crystal, symmetry, functional, magnetization [T], electron spin polarisation at ε_F [%]
BaCuAmSe3 (barium copper americium selenide), Cmcm, r2SCAN+rVV10, 0.44, 100
Sc-Co-Cu compound Sc4Co3Cu, P4/mmm, DFT-r2SCAN, 0.12, 18